* amorphous oxide with a metal composition of In:Ga:Zn = 5:1:6, O atom (bonded to 4 Zn; 3.25 Å from the defect) at an O vacancy with one H 2.6 Å away (charge -1; as H on metal; the missing O was bonded to 2 In and 2 Zn; the metals nearest to the vacant site are In at 1.6 Å, In at 1.9 Å, Zn at 2.6 Å, Zn at 2.7 Å and Zn at 2.9 Å): DFT (r2SCAN) (remark: not checked against measurements; a learned potential made the glass; it may ionize in a larger cell; metals trap two of the electrons, and in HSE06 such forms are almost never as stable as charge +1; without the cell's charged background, about 0.2 eV higher per unit of positive charge; with the core hole its sign may differ) initial-state O 1s binding-energy shift (relative to its element's mean in the defect-free film) -0.40 eV, initial-state O 1s binding-energy shift (relative to the same atom without the defect) -0.02 eV
* Al8SbAs7 in F-43m, calcium atom occupying an aluminum lattice site (Ca_Al), ordered alloy, 16e site, 4 As neighbours at a mean 2.48 Å, pure elements as reservoirs: rev-vdW-DF2 with HSE06 band edges (remark: not checked against measurements) formation energy with Fermi level in mid gap 0.35 eV, most stable charge with Fermi level in mid gap -1 e
* β-Si3N4(0001) with surface densities of 6.0 nm⁻² for NH2 and 6.0 nm⁻² for NH, loss peak (mostly the symmetric N-H stretch of hydrogen-bonded NH2 bonded to Hf and Si) in the infrared difference spectrum (after less before, reacting groups only, field normal to the surface, 20 cm-1 line width) of the step N-H* + N-HfCl3* → (N)2HfCl2* + HCl (earlier: HfCl4 binds at N-H and loses Cl as HCl), slab model with a cell area of 1.5 nm²: r2SCAN+rVV10 (remark: such values missed their lab check in r2SCAN+rVV10; the product may have lower forms) harmonic wavenumber 3378 cm-1
* Si–O bond breaking in SiF3-OTi(OH)3 (a cluster representing titanium silicate) via H3O⁺-assisted hydrolysis in water, 3 additional explicit water molecules, 1 M etchant, associative mechanism: ωB97M-V/C-PCM//B3LYP-D4 (remark: this method missed its lab check; the change with temperature is unreliable; the metal has fewer neighbors than in many solids, so may react far more easily than its film; the metal may hold too few waters; forms with a further bridge, which can be much lower, were left out) log10 of the Eyring rate per bond in s⁻¹ (80 °C, 1 mol/L of etchant) 6.2, log10 of the Eyring rate per bond in s⁻¹ (160 °C, 1 mol/L of etchant) 5.6
* hydroxylated m-HfO2(-111) slab with 2.3 singly coordinated and 2.3 bridge-bonded OH groups per nm² of surface, C atom (in C10H24N3W; bonded to 3 H and C; 2.3 Å above the adsorbate-free surface's top heavy atom; one of 3 alike) of the adsorbed product of the step O-H* + W(NtBu)2(NMe2)2 → O-W(NtBu)2(NMe2)* + HNMe2, surface concentration Γ = 0.76 nm⁻²: HSE06 ΔSCF on r2SCAN+rVV10 geometries (remark: its lab check passed, but had no case like this; the product may have lower forms) core-level C 1s binding energy (from the vacuum level of the adsorbate-free surface, calibrated to one measured line) 289.34 eV
* dissociation of adsorbed SiH3CH3 into adsorbed SiH2CH3 and H on Cl-covered, Si-terminated tetragonal MoSi2(112) (8.1 Cl nm⁻²), periodic surface cell of 1.24 square nanometres: harmonic transition-state theory on r2SCAN+rVV10//rev-vdW-DF2 (remark: the same calculation in rev-vdW-DF2 missed its lab check on clean surfaces' barriers; the surface itself rearranges; the layer has a lower arrangement that the search missed; the layer rearranges into a higher form than its reference, and a lower one may exist; may include a further rebuilding of the surface) log10 of the forward rate constant in s⁻¹ (200 °C) -4.4, log10 of the forward rate constant in s⁻¹ (300 °C) -1.6, log10 of the forward rate constant in s⁻¹ (400 °C) 0.5
* encounter complex of ReF6 and (CH3)3CNH2 in the gas-phase protolysis yielding Re((CH3)3CNH)F5 and HF, multiplicity: doublet: ωB97M-V//ωB97X-D3(BJ) (remark: not checked against measurements; strong spin-orbit coupling is left out) enthalpy at 298 K relative to the separated reactants -74.7 kJ/mol
* single-silanol-terminated (101) surface of α-cristobalite SiO2 with a hydroxyl density of 4.9 nm⁻², etch step (*O)SnF3 + H2O(g) → *OH + SnF3(OH)(g) (H2O breaking the last Sn-O back bond; once the site has reacted with 2 HF; Sn in place of the reacting Si atom; the site also has a dative bond to *OH), lateral cell size: 1.63 nm²: r2SCAN+rVV10 (remark: not checked against measurements; other bonds change too) reaction energy (from the separated reactants to the separated products) 1.47 eV, reaction energy (from the separated reactants to the adsorbed products, before desorption) -0.34 eV
* C interstitial near the interface of SiO2 on both c-plane faces of 4H-SiC (model no. 3), 1.5 Å into the 4H-SiC from interface 1, the Si face, (0001), of 4H-SiC against SiO2, bonded to 2 C + 1 Si at charge +2, bonded to 1 C + 3 Si at charge -2, Fermi level at the VBM of 4H-SiC, against graphite: DFT (r2SCAN) (remark: one site in one model; not checked against measurements) formation energy (charge +2) 3.55 eV, formation energy (charge 0) 4.37 eV
* Al(C2H5)3F* → Al(C2H5)2F* + C2H5* on D0₂₃ ZrAl3(110) (Al-terminated): harmonic transition-state theory on r2SCAN+rVV10//rev-vdW-DF2 (remark: the same calculation in rev-vdW-DF2 missed its lab check on barriers) log10 of the forward rate constant in s⁻¹ (200 °C) 6.6, log10 of the forward rate constant in s⁻¹ (300 °C) 7.8, log10 of the forward rate constant in s⁻¹ (400 °C) 8.7, log10 of the backward rate constant in s⁻¹ (300 °C, per site at unit coverages) 3.8
* amorphous Ga-Zn oxide (Ga:Zn = 1:1), Ga atom (bonded to 4 O; 3.13 Å from the defect) at an O vacancy holding one H (charge -1; as H on metal; the missing O was bonded to 1 Ga and 3 Zn; nearest metals Ga at 1.8 Å, Zn at 2.6 Å, Zn at 2.6 Å, Zn at 2.7 Å and Ga at 2.8 Å): DFT (r2SCAN) (remark: such values missed their lab check; a learned potential made the glass; metals trap two of the electrons; includes a lasting rearrangement of the glass) quadrupole coupling C_Q of ⁷¹Ga 14.1 MHz, field-gradient asymmetry η 0.76
* clean (100) surface of germanium with p(2×2) ordering of buckled dimers, Ta atom (bonded to 5 Cl, and to Ge of the surface) of intact adsorbed TaCl5, surface concentration Γ = 0.78 nm⁻²: HSE06 ΔSCF on r2SCAN+rVV10 geometries (remark: its lab check passed, but had no case like this; its calibration, in a metal, may not carry over; less sure, as electrons probably drifted into a level that the hole pulls down; less sure for a transition metal in a compound) core-level Ta 4f7/2 binding energy (from the vacuum level of the adsorbate-free surface, calibrated to one measured line) 30.61 eV
* amorphous Ga2O3, O atom (bonded to 3 Ga; 3.35 Å from the defect) at interstitial H (charge -1; as a hydroxyl; nearest metals Ga at 2.4 Å, Ga at 2.5 Å, Ga at 2.7 Å, Ga at 3.3 Å and Ga at 3.3 Å): DFT (r2SCAN) (remark: such values missed their lab check; a learned potential made the glass; metals trap two of the electrons; includes a lasting rearrangement of the glass; the sign means little, as η is near 1) quadrupole coupling C_Q of ¹⁷O -4.01 MHz, field-gradient asymmetry η 0.91
* ring-opening step cyclo[CCHCHCHCHCH]* -> CHCHCHCHCHC* on the Co(0001) surface: rev-vdW-DF2 (remark: this method missed its lab check) activation barrier from the adsorbed reactant 0.70 eV
* Ru-doped Σ13 (510)[001] symmetric tilt GB in fcc Cu, replacing Cu, 1.02 solute atoms per nm²: r2SCAN + Landauer transport (remark: this method missed its lab check on pure metals' clean boundaries; what a magnetic solute adds depends strongly on the functional; the functionals differ on the solute's moment; may not be converged) specific resistance of one spin channel alone (spin up) 0.312 fΩ m², specific resistance of one spin channel alone (spin down) 0.535 fΩ m²
* amorphous indium zinc oxide with an atomic In:Zn ratio of 5:1, O atom (neighbours In at 2.14 Å (which has 5 O), In at 2.18 Å (6 O), In at 2.18 Å (6 O), In at 2.37 Å (6 O); 3.35 Å from the defect) at an O vacancy (charge +2; the missing O was bonded to 2 In and 1 Zn; nearest metals Zn at 2.1 Å, In at 2.5 Å, In at 2.5 Å, Zn at 2.6 Å and In at 3.4 Å): DFT (r2SCAN) (remark: not checked against measurements; a learned potential made the glass; without the cell's charged background, about 0.2 eV higher per unit of positive charge; with the core hole its sign may differ) initial-state O 1s binding-energy shift (relative to its element's mean in the defect-free film) -0.08 eV, initial-state O 1s binding-energy shift (relative to the same atom without the defect) 0.42 eV
* HfO2:(Ca,Ta) in the polar Pca2₁ phase, on 3.12% and 6.25% of cation sites respectively, zero pressure, single Hf29Ta2CaO64 SQS realization, uniform (no nucleation or domain walls) switching through the tetragonal phase: HSE06 on r2SCAN+rVV10 geometries theoretical band gap (at the transition state) 5.6 eV
* P42/nmc-phase ZrO2 whose cation sites are 6.25% Lu and whose O sites are 1.56% vacant, the vacancies compensating the dopant, Zr30Lu2O63 SQS supercell, one configuration, matched to the polar phase's (111) plane at +2% biaxial strain, own lowest-energy orientation: r2SCAN+rVV10 (remark: this method missed its lab check) energy relative to the polar Pca21 film -2.1 meV per formula unit
* intermediate in the aqueous cleavage of the In-O bond of In(OH)2(H2O)-OZn(OH)(H2O)2 (a cluster model of an oxide of In, Ga, Zn or Sn, such as IGZO or ITO) by HCl, 3 further explicit waters, etchant at 1 mol/L, its parts already together, a path on which the metal first binds the new group; at this point: with the bond whole and a new group other than water on the metal: ωB97M-V/SMD//B3LYP-D4 In-O Wiberg bond order (bond to the leaving group) 0.35, intrinsic atomic orbital charge on the central In 1.43 e, intrinsic atomic orbital charge on the leaving O -0.99 e, In-Cl Wiberg bond order (new bond) 0.63
* In2O3 (Ia-3) with Re on 3.12% of the In sites (9.5×10²⁰ cm⁻³), periodic array of neutral dopants, site beside 6 O, at the undoped r2SCAN lattice, site symmetry -3, no spin-orbit coupling: DFT (r2SCAN) (remark: the same calculation in HSE06 missed its lab check) Fermi level above the valence band edge 2.895 eV, rise of the absorption edge 1.252 eV, optical effective mass of the electrons 0.407 m_e, unscreened plasma energy 1.80 eV
* a-ZrSiO4, one Ne atom, at one cell's bottleneck, in a ring of 5 Zr and 5 O atoms, centred 1.6 Å from the nearest atom of the undisturbed glass, closest contact Ne to O 2.31 Å, at the transition state: r2SCAN+rVV10 (remark: a learned potential made the glass; bonds of the glass change) Bader charge of Ne -0.04 e, largest displacement of an atom of the glass 0.96 Å, strain energy of the glass 0.35 eV, strain energy that stays once the gas is removed 0.03 eV
* amorphous oxide with a metal composition of In:Ga:Zn = 4:1:1, O atom (bonded to 1 In, 2 Ga and 1 Zn; 3.39 Å from the defect) at an O vacancy with one H 2.6 Å away (charge -1; as H on metal; the missing O was bonded to 3 In and 1 Zn; the metals nearest to the vacant site are Ga at 1.7 Å, In at 1.7 Å, In at 2.5 Å, In at 2.9 Å and Zn at 3.2 Å): DFT (r2SCAN) (remark: such values missed their lab check; a learned potential made the glass; metals trap two of the electrons, and in HSE06 such forms are almost never as stable as charge +1) quadrupole coupling C_Q of ¹⁷O 1.58 MHz, field-gradient asymmetry η 0.14
* RuCp2 adsorbed on bare W(110), coverage 0.88 per nm², intact: RPA@PBEsol//r2SCAN+rVV10 (remark: not checked against measurements; the RPA's k-mesh may be too coarse; partly dissociated, with a bond stretched by over 18%) adsorption energy (negative if bound) -3.39 eV
* orthorhombic PbZrO3, cerium atom occupying a zirconium lattice site (Ce_Zr): hybrid DFT (HSE06) (remark: this charge state isn't settled) distance from the Ce atom to its nearest neighbour, O (charge -3) 2.27 Å, displacement of the Ce atom from the lattice site (charge -3) 0.18 Å
* intermediate in the aqueous oxidation of the Si-Si bond of SiF2-Si on an edge of a ten-atom cage cut from silicon and capped with H, as on a (100) face (a cluster model of silicon) by H2O2 with HCl, 3 further explicit waters, etchant at 1 mol/L, its parts already together, multistep oxidation; at this point: adduct: ωB97M-V/SMD//B3LYP-D4 Si-Si Wiberg bond order (bond to the leaving group) 0.88, intrinsic atomic orbital charge on the central Si 1.21 e, intrinsic atomic orbital charge on the leaving Si -0.04 e, Si-O Wiberg bond order (new bond) 0.45
* isolated Al adatom at an W-alloyed B-type step edge on Al(111) (W in alternate edge sites): DFT-PBEsol (remark: the same calculation in r2SCAN+rVV10 missed its lab check on metal adatoms; the added element's arrangement is assumed) adsorption energy at the step's foot, from the free atom (negative if bound) -4.128 eV
* normal Si-Si bond close to the SiO2/Si0.5Ge0.5(001) interface, with the Si0.5Ge0.5 relaxed, 0.5 Å into the Si0.5Ge0.5 from interface 1, at a site bonded to 1 Ge + 1 O + 2 Si: TASK (remark: one site in one model; shallow levels aren't counted) stable charge across the gap of Si0.5Ge0.5 0.00 e
* the reaction NiCl* → Ni* + Cl* on Ni-terminated δ-Ni2Si(100) (axes b < a < c) precovered with 15.3 Si per nm², 1.05 nm² cell: r2SCAN+rVV10//rev-vdW-DF2 (remark: the same calculation in rev-vdW-DF2 missed its lab check on clean surfaces' barriers; a bond is so stretched that an adsorbate may be little more than its pieces; the barrier may be far too high, as the path may not begin at the reactant's lowest pose) activation barrier from the adsorbed reactant 0.69 eV
* amorphous oxide with a metal composition of In:Ga:Zn = 1:4:1, O atom (neighbours Ga at 1.90 Å (which has 4 O), Ga at 1.93 Å (5 O), Ga at 2.01 Å (5 O), Zn at 2.05 Å (4 O); 2.34 Å from the defect) at an O vacancy (charge 0; the missing O was bonded to 1 In, 1 Ga and 2 Zn; nearest metals Zn at 1.7 Å, In at 1.7 Å, Zn at 1.8 Å, Ga at 2.4 Å and Ga at 3.6 Å), spectrum broadened by 1 eV, photon energies calibrated using the experimental ZnO peak: r2SCAN with a full core hole (remark: not checked against measurements; a learned potential made the glass) peak cross-section of the O K-edge absorption (1st of 3 peaks) 1.55 Mb, peak cross-section of the O K-edge absorption (2nd of 3 peaks) 0.56 Mb, peak cross-section of the O K-edge absorption (3rd of 3 peaks) 0.55 Mb
* amorphous oxide with a metal composition of In:Ga:Zn = 3:2:1, Ga atom (neighbours O at 1.82, 1.88 and 1.94 Å; H at 1.52 Å; nearest metal Zn at 2.77 Å; 1.52 Å from the defect) at an O vacancy holding one H (charge -1; as H on metal; the missing O was bonded to 1 In, 1 Ga and 1 Zn; nearest metals In at 1.7 Å, Ga at 1.8 Å, Ga at 2.7 Å, Ga at 3.1 Å and In at 3.7 Å): LAK on r2SCAN geometries (remark: such values missed their lab check; a learned potential made the glass; metals trap two of the electrons, and in HSE06 such forms are almost never as stable as charge +1; includes a lasting rearrangement of the glass) quadrupole coupling C_Q of ⁷¹Ga -37.8 MHz, field-gradient asymmetry η 0.75
* amorphous In-Ga oxide (In:Ga = 1:2), In atom (bonded to 4 O at 2.04 to 2.16 Å), defect-free, quenched sample 4: r2SCAN with semicore states (remark: such values missed their lab check, which had only other elements; a learned potential made the glass) quadrupole coupling C_Q of ¹¹⁵In -233 MHz
* formation of Al(CH3)2* and Cl* from Al(CH3)2Cl* on the Al/Ni-terminated NiAl(110) slab with CO preadsorbed at a surface density of 8.5 nm⁻², periodic surface cell of 0.94 square nanometres: RPBE//rev-vdW-DF2 (remark: the saddle has no imaginary mode on a rigid slab; it binds differently on the clean surface) energy of the transition state less that on the clean surface, both relative to the gas 1.17 eV